First-principles data

Crystal; Space group; System; Functional; Remark; Result
the gas-phase reaction Sn(OEt)4 → Sn(OEt)3 + OEt; -; -; PBE0-D3(BJ); not checked against measurements; "bond dissociation enthalpy at 298 K 290.6 kJ/mol; reaction entropy at 298 K and 1 bar 218 J/(mol K)"
Ir(111) with adsorbed cyclo-CH₂CH₂CH₂CH₂CH₂CH₂; -; -; rev-vdW-DF2; this method missed its lab check on binding energies; "G_ads (harmonic), 10 Pa, 200 °C 0.36 eV; G_ads (harmonic), 10 Pa, 300 °C 0.60 eV; G_ads (harmonic), 10 Pa, 400 °C 0.83 eV"
a-TiO₂ with an OH site density of 4.1 sites/nm²; -; reaction O-H* + MoO2Br2 → O-MoO2Br* + HBr, surface cell area 1.46 nm², p = 10 Pa; transition-state theory on HSE06-D3(BJ)//r²SCAN+rVV10; "r2SCAN+rVV10 missed its lab check on sticking probabilities; a higher saddle may lie on the way; a lower path may exist; one patch of a glass that a learned potential made"; "k_B T² d ln k/dT for the reaction from the adsorbed state at 250 °C 0.13 eV; common logarithm of the forward reaction rate coefficient (per second, from the adsorbed state) at 250 °C 12.1; lg(k_rev/s⁻¹), T = 250 °C 10.8; lg of the reactive collision probability at the surface at 250 °C 0.0"
zinc-blende Si₀.₅Ge₀.₅; F4̄3m; B in an interstitial position, an ordered alloy, charge 0, spin 1/2, about Cs symmetry, nucleus: Ge with 4 Si at 2.41 to 2.47 Å, 3.47 Å from the atom with the most spin; r²SCAN on HSE06 geometries; "this charge is never the stable one; the isotropic part lacks core polarization"; "isotropic component of the germanium-73 hyperfine tensor -23.3 MHz; ⁷³Ge axial hyperfine parameter b (defined by A∥ = a + 2b) 0.86 MHz"
reaction MoOCl₃* + Si* → MoOCl₂* + SiCl* on the Mo(110) surface; -; -; optB88-vdW//rev-vdW-DF2; this method puts whole depositions too far uphill; ΔE_rxn (species adsorbed separately) 0.45 eV
NH2 adsorbed on Ru(0001) precovered with 0.6 cymene per nm²; -; 1.59 nm² cell, cymene: p-cymene; r²SCAN+rVV10//rev-vdW-DF2; the same calculation in rev-vdW-DF2 missed its lab check on clean surfaces; energy of formation from NH₃(g) and H₂(g) -0.73 eV
Pd ad-cluster of 2 atoms on Si(111) with full H termination, one H to each top Si atom; -; minimum-energy geometry found, adsorbate–surface reaction allowed; r²SCAN+rVV10; it reacts with the surface, and a lower structure may well be missing; "shortest Pd-Pd internuclear distance in the cluster 2.82 Å; d_min to surface H 2.00 Å; m_s of the cluster (Hirshfeld, net) 0.0 μB; cluster adhesion energy referenced to the unrelaxed gas-phase cluster in its supported shape (positive means bound) 6.02 eV"
YPdGe; Imm2; axes a < c < b; r²SCAN; -; "unit cell dimension a 4.379 Å; lattice parameter b 21.072 Å; c 7.588 Å"